| formula | symmetry | theory | bulk modulus B0 [GPa] |
|---|---|---|---|
| erbium antimonide Er4Sb3 | I-43d | r²SCAN+rVV10 | 77 |
| intermetallic ScTiNi2Sn2 | R3m | r²SCAN+rVV10 | 122 |
| intermetallic LaRhIn | P-62m | DFT (r2SCAN) | 91 |
| yttrium nitride Y4N3 | R-3m | r²SCAN+rVV10 | 117 |
| Na2Y2B2TeO10 | P2_1/c | r²SCAN+rVV10 | 108 |
| intermetallic Pu2Ni2In | P4/mbm | DFT (r2SCAN) | 90 |
| AgMn6(P3O10)(P2O7)2 | P2_1/m | r²SCAN+U | 96 |
| ZrNiAu | Pnma | DFT (r2SCAN) | 165 |
| intermetallic FeCo2 | P-3m1 | DFT (r2SCAN) | 201 |
| Ti2TlC MAX phase | - | DFT (r2SCAN) | 135 |
| Sc2MgHf | P4/mmm | DFT (r2SCAN) | 63 |
| intermetallic CuAu4 | R-3m | DFT (r2SCAN) | 153 |
| intermetallic Mn3Fe | Pmmm | DFT (r2SCAN) | 85 |
| tr6-calcium digermanide | - | r²SCAN+rVV10 | 59 |
| scandium rhenium silicide Sc3ReSi3 | P2_1/c | DFT (r2SCAN) | 128 |
| ScCuGe | P63mc | DFT (r2SCAN) | 112 |